Simulation summary

We ran r2SCAN+rVV10 on zinc blende Al0.75Sc0.25N with Zn on 8.33% of the cation sites and O on 8.33% of the anion sites (stress-free, one quasi-random Al32Sc12Zn4N44O4 cell) and found that its average volume per cation is 22.82 Å^3.

When antipolar orthorhombic (Pbca) ZrO2 with Mg on 3.12% of the cation sites and compensating vacancies on 1.56% of the O sites (clamped to the polar phase's (001) plane at -3% biaxial strain, in its own lowest orientation, one quasi-random Zr31MgO63 cell) is calculated with r2SCAN+rVV10, the average volume per cation is 33.19 Å^3 and the half the trace of the in-plane stress tensor (tensile positive) is -4.0 GPa.

We ran r2SCAN+rVV10 on HfO2 in the polar orthorhombic Pca2_1 phase ((011) film at +3% in-plane biaxial strain, single-domain switching, cross-plane oxygen motion through Pbcm) and found that its volume per cation at the transition state is 33.14 Å^3 and its calculated bandgap (at the transition state) is 4.89 eV.

When Ti-doped tetragonal HfO2 (P42/nmc) with 18.8% of the cation sites substituted (zero external stress, random alloy modelled by one Hf26Ti6O64 SQS) is calculated with r2SCAN+rVV10 (remark: the tetragonal cell is distorted, and is tetragonal only on average), the average volume per cation is 32.83 Å^3.

When polar orthorhombic (Pca21) Hf0.5Zr0.5O2 with Sc on 6.25% of the cation sites and compensating vacancies on 1.56% of the O sites ((001) film at +1% biaxial strain, one quasi-random Hf15Zr15Sc2O63 cell, uniform polarization reversal with the polar and spacer layers swapping roles) is calculated with r2SCAN+rVV10, the volume per cation at the transition state is 34.23 Å^3 and the calculated bandgap (at the transition state) is 3.95 eV.

When HfO2 in the tetragonal P42/nmc structure with Al replacing 6.25% of the cations, charge-balanced by vacancies on 1.56% of the O sites (+3% biaxial strain relative to the polar phase's (001) plane, lowest-energy orientation for this phase, one Hf30Al2O63 SQS cell) is calculated with r2SCAN+rVV10 (remark: the tetragonal cell is distorted, and is tetragonal only on average), the average volume per cation is 34.51 Å^3 and the half the trace of the in-plane stress tensor (tensile positive) is 8.0 GPa.

When wurtzite GaN doped with 8.33% Gd on the cation sites ((0001) film, equibiaxial strain +3%, one SQS realization (Ga44Gd4N48), lowest unconstrained path found for polarization switching in 48 f.u.) is calculated with r2SCAN+rVV10 (remark: 4f levels left out), the volume per cation at the transition state is 24.86 Å^3, the c/a at the transition state is 1.552 and the calculated bandgap (at the transition state) is 1.73 eV.

We ran r2SCAN+rVV10 on polar orthorhombic (Pca21) ZrO2 ((001) film at +1% biaxial strain) and found that its average volume per cation is 34.37 Å^3, its average polar distortion amplitude per anion, measured from the fluorite positions is 0.278 Å and its half the trace of the in-plane stress tensor (tensile positive) is 4.3 GPa.

We ran r2SCAN+rVV10 on HfO2 with the monoclinic P21/c structure, Ba acceptors on 3.12% of the cation sublattice, O-site vacancies (1.56%) providing charge compensation (-1% biaxial strain relative to the polar phase's (001) plane, lowest-energy orientation for this phase, one Hf31BaO63 SQS cell) and found that its average volume per cation is 33.86 Å^3 and its half the trace of the in-plane stress tensor (tensile positive) is -5.0 GPa.

When polar orthorhombic (Pca21) Hf0.5Zr0.5O2 with Ce on 6.25% of the cation sites ((111)-oriented film at 0% biaxial strain, single Hf15Zr15Ce2O64 special quasirandom structure) is calculated with r2SCAN+rVV10, the average volume per cation is 34.02 Å^3, the average polar distortion amplitude per anion, measured from the fluorite positions is 0.279 Å and the half the trace of the in-plane stress tensor (tensile positive) is 0.3 GPa.

We ran r2SCAN+rVV10 on wurtzite GaN doped with 8.33% B on the cation sites ((0001)-oriented film at +3% biaxial strain, single Ga44B4N48 special quasirandom structure) and found that its average volume per cation is 22.52 Å^3, its lattice constant ratio (c/a) is 1.559, its mean internal coordinate u is 0.3832 and its half the trace of the in-plane stress tensor (tensile positive) is 12.6 GPa.

When scandium-doped ZrO2 in the polar Pca2_1 phase, Sc on 6.25% of cation sites with compensating V_O on 1.56% of O sites ((111)-oriented film at -1% biaxial strain, single Zr30Sc2O63 special quasirandom structure) is calculated with r2SCAN+rVV10, the average volume per cation is 33.52 Å^3, the average polar distortion amplitude per anion, measured from the fluorite positions is 0.279 Å and the half the trace of the in-plane stress tensor (tensile positive) is -3.7 GPa.

We ran r2SCAN+rVV10 on rocksalt-structured ZnO with substitutional Ca at a cation fraction of 33.3% (zero external stress, random alloy modelled by one Zn32Ca16O48 SQS) and found that its average volume per cation is 21.91 Å^3.

We ran r2SCAN+rVV10 on La-doped ferroelectric HfO2 (Pca21, 6.25% cation substitution, 1.56% of O sites vacant for charge compensation) with dopants filling adjacent (001) cation planes one after another (Hf30La2O63 cell, zero applied stress, homogeneous P reversal with polar → spacer and spacer → polar layer transformation) and found that its volume per cation at the transition state is 35.76 Å^3 and its calculated bandgap (at the transition state) is 3.99 eV.

When wurtzite Ga0.75Sc0.25N doped with 12.5% Lu on the cation sites (cell relaxed to zero stress, single Ga30Sc12Lu6N48 SQS, lowest-energy polarization inversion path found with no imposed uniformity, 48 f.u.) is calculated with r2SCAN+rVV10, the volume per cation at the transition state is 25.27 Å^3, the c/a at the transition state is 1.507 and the calculated bandgap (at the transition state) is 2.26 eV.

When polar orthorhombic (Pca21) HfO2 with Si on 6.25% of the cation sites ((001) film, equibiaxial strain -3%, one SQS realization (Hf30Si2O64), lowest unconstrained path found for polarization switching in 32 f.u.) is calculated with r2SCAN+rVV10, the volume per cation at the transition state is 31.72 Å^3 and the calculated bandgap (at the transition state) is 4.83 eV.